Calculations on yttrium oxide hydroxide in Pmn21, orthorhombic with HSE06 yield a formation enthalpy of -2.73 eV per atom.
With r²SCAN, we obtain for DyLuS3 in R32, rhombohedral a formation enthalpy of -2.35 eV per atom.
With r²SCAN+rVV10, we obtain for Gd2MnC2Br in Amm2 a formation enthalpy of -0.72 eV per atom.
With r²SCAN+rVV10, we obtain for Ba2AuBi6 in Fm-3m, cubic a formation enthalpy of -0.47 eV per atom.
With r²SCAN, we obtain for K2Zr(PO4)2 in P-3, trigonal a formation enthalpy of -2.82 eV per atom.
Calculations on MgBe2Al2N4 in P-3m1, trigonal with PBEsol yield a formation enthalpy of -1.21 eV per atom.
With r²SCAN, we obtain for AgYTe2 in R-3m, rhombohedral a formation enthalpy of -1.03 eV per atom.
Calculations on KRh2As2 in I4/mmm, tetragonal with r²SCAN yield a formation enthalpy of -0.71 eV per atom.
Calculations on AgBiP2Se6 in R3, rhombohedral with vdW-DF-cx yield a formation enthalpy of -0.15 eV per atom.
Calculations on SrPt in Cmcm, orthorhombic with PBE yield a formation enthalpy of -0.78 eV per atom.
With r²SCAN, we obtain for Li2AuSn in F-43m, cubic a formation enthalpy of -0.55 eV per atom.
With r²SCAN+U, we obtain for NaV2F6 in P312 a formation enthalpy of -3.10 eV per atom.